Simulation summary

Ba2SrCa (P4mm) was studied in DFT (PBEsol), where its N(E) within ~0.2 eV of EF equals 1.296 states/eV per atom, its average Fermi velocity equals 2.054 10⁵ m/s, its Hill shear modulus equals 6.06 GPa, its Hill-averaged Young's modulus equals 15.44 GPa, its elastic stiffness coefficient c11 equals 13.36 GPa and its elastic stiffness coefficient c12 equals 10.59 GPa.

the (11-20) AuAg4In surface (P3m1, trigonal) (film thickness 7.4 Å) was studied in DFT-LDA, where its N(E) within ~0.2 eV of EF equals 0.322 states/eV per atom.